First-principles data

ordered GeTe0.5Se0.5 [No. 166]
functional: r2SCAN+rVV10
magnetic moment: 0.00 μB per atom

Ta2AsTe2 [No. 166]
functional: DFT-PBEsol
bulk modulus: 38 GPa

Zr8Cr7Si15 [No. 5]
functional: DFT-r2SCAN
magnetic moment: 0.00 μB per atom

Na2MgPb [P4/nmm]
functional: r2SCAN with spin-orbit coupling
inversion energy by r2SCAN (negative if inverted): -0.59 eV

S [No. 148], (10-10) surface plane
functional: r2SCAN+rVV10
surface energy: 0.20 J/m²

KCu2Cl4F [P-1]
functional: DFT-r2SCAN
density: 2.93 g/cm³
energy above competing phases: 16 meV/atom
cohesive energy: 3.17 eV/atom

ScNi2Pd4 [Cmmm], u: 7.0, double counting: fixed, bands: pbesol, kelvin: 600
functional: PBEsol+DMFT at 600 K with U = 7 eV and a fixed double counting
magnetic ions' share of the states at the poorer edge of the gap by DMFT, taken as 0 if there is no gap or a wide band sets it: 0.00 %

MgPd5P4 [No. 58]
functional: r2SCAN+rVV10
formation energy: -0.47 eV per atom

BaMnIrO6 [No. 163]
functional: DFT-r2SCAN
formation energy: -1.79 eV per atom

Ga(CO3)F [No. 4]
functional: r2SCAN+rVV10
volume: 9.5 Å³ per atom

Si2OF6 [No. 148]
functional: DFT-r2SCAN
density: 2.46 g/cm³
energy above competing phases: 7 meV/atom
cohesive energy: 5.26 eV/atom

Zn3MnO4 [No. 156]
functional: r2SCAN+U, by a search for non-collinear orders
net moment with spins free to turn: 0.00 μB per formula unit